MoRuAl (#107) was studied in GAM, where its density of states within about 0.4 eV of the Fermi level equals 0.510 states/eV per atom.
Within DFT-r2SCAN, In3Ga5As7Sb (Pm) is found to have a volume of 25.7 Å³/atom.
Within SevenNet-0 (machine-learned potential), an atomically thin sheet of Ni2SeS3 (#164) (1-layer slab) (remark: doubtful: it includes the strain energy of another functional's geometry) is found to have a formation energy of -0.21 eV/atom.
Within r²SCAN+rVV10, a substitutional Pd impurity at the Pt site in MgPt2Zn2Ga2 (#166) (1-in-8 replacement) is found to have a substitution energy of 0.49 eV.
CdIn2O4 (#141) was studied in DD-r²SCANH, where its theoretical widest gap near the Fermi level equals 3.397 eV and its theoretical gap between filled and empty levels equals 3.397 eV.
Within DFT-r2SCAN, a substitutional Au impurity at the Nb site (11-fold site) in Nb5Si3 (#140) (with 5% gold) is found to have a lattice constant a of 6.596 Å, a lattice constant c of 11.88 Å, a mean distance from the doped site to its 11 nearest neighbours of 2.910 Å and a change in volume per atom of 0.283 %.
Within r²SCAN+SOC, the (110) surface of SrZrPd2 (P4/mmm) (9.6 Å film) is found to have a density of states within about 0.2 eV of the Fermi level of 0.687 states/eV per atom.
Ag4CuIn3 (#156) was studied in DFT-PBEsol, where its density of states within about 0.2 eV of the Fermi level equals 0.309 states/eV per atom.
Within DFT-HSE06, a neutral vacancy on the Br sublattice (6-fold site) in Rb2GeClBr3 (#71) (35-atom supercell, elemental reference states) (remark: doubtful: it includes the strain energy of another functional's geometry) is found to have a formation energy of 2.55 eV.
V5Cr4 (#139) was studied in MACE-MPA-0 (machine-learned potential), where its volume equals 12.6 Å³/atom.
A substitutional Bi impurity at the W site in alpha-WO3 (#130) (1-in-8 replacement) was studied in DFT-PBEsol, where its lattice constant a equals 5.360 Å, its lattice constant c equals 7.790 Å, its mean distance from the doped site to its 6 nearest neighbours equals 2.061 Å and its change in volume per atom equals 0.364 %.
In substituting for Mn in MnV2O4 (I41/amd) (1 in 4) was studied in MGGAC (remark: not the ground state), where its density of states within about 0.4 eV of the Fermi level equals 0.322 states/eV per atom, its spin polarisation near the Fermi level equals 100 %, its net spin moment of the cell equals 32.01 μB and its largest spin moment on one atom equals 4.483 μB.
Within r²SCAN+rVV10, a neutral vacancy on the Ir sublattice (site 2 of 3) in Fe13Ir3 (#123) (32 atoms/cell) is found to have a density of states within about 0.4 eV of the Fermi level of 0.605 states/eV per atom, a spin polarisation near the Fermi level of -44.59 %, a net spin moment of the cell of 77.07 μB and a largest spin moment on one atom of 3.078 μB.
Within PET-MAD-S 1.6 (machine-learned potential), MgGaAlSe2S2 (#5) is found to have a shear modulus (Hill average) of 23.33 GPa, a Young's modulus (Hill average) of 58.89 GPa, a highest zone-centre vibration of the computed cell of 432.4 cm⁻¹, a Poisson's ratio (Hill average) of 0.262, a longitudinal speed of sound in a polycrystal of 4.601 km/s and a transverse speed of sound in a polycrystal of 2.612 km/s.
Li4SSe (#123) was studied in DFT-r2SCAN, where its lattice constant a equals 4.115 Å and its lattice constant c equals 5.834 Å.
Within DFT-r2SCAN, Co7CuAg2 (Amm2) is found to have a formation energy of 0.20 eV/atom.